Calculated properties

| crystal | case | functional | remark | optical permittivity perpendicular to c | optical permittivity along c |
|---|---|---|---|---|---|
| wurtzite-type ZnO containing Zr at 2.08% of cation sites and charge-balancing cation vacancies at 2.08% of cation sites | stress-free, Zn$_{46}$ZrO$_{48}$ SQS supercell, one configuration | HSE | the same calculation in r2SCAN+rVV10 missed its lab check | 3.71 | 3.77 |
| wurtzite GaN with Sr on 25% of the cation sites and Ti on 25% of the cation sites | stress-free, one quasi-random Ga24Sr12Ti12N48 cell | r²SCAN+rVV10 | this method missed its lab check | 6.34 | 6.30 |
| Ca and Sn co-doped wurtzite AlN (25% and 25% of cation sites, respectively) | stress-free, Al$_{24}$Ca$_{12}$Sn$_{12}$N$_{48}$ SQS supercell, one configuration | r²SCAN | the same calculation in r2SCAN+rVV10 missed its lab check | 5.31 | 5.52 |